DFT-r2SCAN gives Co9V2Ti (space group P4/mmm) an electric field gradient Vzz at Ti of 0.05 ×10²¹ V/m², a ηQ(Ti) of 0.00, a Ti quadrupolar coupling constant CQ (absolute value) of 0.277 MHz, a max. NQR freq. (Ti) of 0.059 MHz, an electric field gradient Vzz at V of 0.05 ×10²¹ V/m² and a ηQ(V) of 0.00.
DFT-r2SCAN gives FeTaB2 (space group Pnma) an electric field gradient Vzz at Ta of 12.2 ×10²¹ V/m², a ηQ(Ta) of 0.75, a Ta quadrupolar coupling constant CQ (absolute value) of 932 MHz, a max. NQR freq. (Ta) of 188 MHz, an electric field gradient Vzz at Fe of 2.97 ×10²¹ V/m² and a ηQ(Fe) of 0.67.